DFT results

[DFT-r2SCAN] LaNi4Ge2 (space group I4/mcm): formation energy from the elements = -0.46 eV per atom
[DFT (LDA)] Mg2PtSn (space group P63/mmc) (remark: doubtful: it includes the strain energy of another functional's geometry): formation energy from the elements = -0.60 eV per atom
[TM] WRhPt (space group Imm2) (remark: doubtful: it includes the strain energy of another functional's geometry): formation energy from the elements = -0.29 eV per atom
[PET-MAD-S 1.6 (machine-learned potential)] monoclinic NaLiTaNbTe4 (space group No. 12): formation energy from the elements = -0.73 eV per atom
[rVV10] trigonal titanium niobium tungsten nitride (Ti3Nb2W2N7) (space group No. 156) (remark: doubtful: it includes the strain energy of another functional's geometry): formation energy from the elements = -1.11 eV per atom
[MACE-MPA-0+D3(BJ) (machine-learned potential)] triclinic MgZn4Cd3S2Se2Te4 (space group No. 1): formation energy from the elements = -0.59 eV per atom
[DFT (LDA)] AgZnAsO4 (space group I-4) (remark: doubtful: it includes the strain energy of another functional's geometry): formation energy from the elements = -1.27 eV per atom
[DFT-PBEsol] tetragonal barium strontium titanium oxide (Ba2Sr4TiO8) (space group No. 139): formation energy from the elements = -2.84 eV per atom
[DFT-PBEsol] hexagonal Pd6Ge2As (space group No. 189): formation energy from the elements = -0.52 eV per atom
[SCAN] orthorhombic Li2SrAsH (space group No. 63) (remark: doubtful: it includes the strain energy of another functional's geometry): formation energy from the elements = -0.89 eV per atom
[MS-PBEl] tetragonal TaPdZn2 intermetallic (space group No. 123) (remark: doubtful: it includes the strain energy of another functional's geometry): formation energy from the elements = -0.23 eV per atom
[DFT-HSE06] orthorhombic yttrium copper manganese telluride (YCuMnTe3) (space group No. 63) (remark: doubtful: it includes the strain energy of another functional's geometry): formation energy from the elements = -0.92 eV per atom
[DFT-PBEsol] monoclinic Zr4C2O (space group No. 12): formation energy from the elements = -1.39 eV per atom
[DFT-HSE06] tetragonal vanadium selenide (V5Se4) (space group No. 87) (remark: doubtful: it includes the strain energy of another functional's geometry): formation energy from the elements = -0.77 eV per atom
[DFT-HSE06] Ti3WIr2 (space group P4/mmm) (remark: doubtful: it includes the strain energy of another functional's geometry): formation energy from the elements = -0.73 eV per atom
[DFT-HSE06] orthorhombic ScZr7 intermetallic (space group No. 71) (remark: doubtful: it includes the strain energy of another functional's geometry): formation energy from the elements = -0.01 eV per atom